DFT results

BaBiBrCa [R-3m]
functional: PET-OMat-S (machine-learned potential)
remark: without LO-TO splitting
top zone-centre optical mode: 164 cm⁻¹

Br<sub>3</sub>Cl<sub>2</sub>H<sub>3</sub>ILi<sub>3</sub> [Cm]
functional: r2SCAN
remark: doubtful
hole effective mass m<sub>h</sub>* harmonically averaged over directions: 0.972 m_e